crystal & case & method & remark & C_Q(¹⁷O) [MHz] \\
\hline
low-density a-InGaZnO4 (ρ = 5.24 g/cm³) & O atom (bonded to 1 In, 1 Ga and 2 Zn; to 1 In, 1 Ga and 1 Zn without the defect; 3.48 Å from the defect) at interstitial H (charge -1; as a hydroxyl; nearest metals Zn at 2.7 Å, In at 2.7 Å, Ga at 3.0 Å, Ga at 3.1 Å and In at 3.2 Å) & HSE06 on r2SCAN geometries & such values missed their lab check; a learned potential made the glass; metals trap two of the electrons, and in HSE06 such forms are almost never as stable as charge +1; includes a lasting rearrangement of the glass & 3.31 \\